trigonal CsRbPb2Sn2O7 (#143), Va_O^0 (2-fold site), 26-atom supercell; PBEsol; mean outward shift of the defect site's first shell of neighbours: -0.500 Å; largest shift of a host atom: 0.509 Å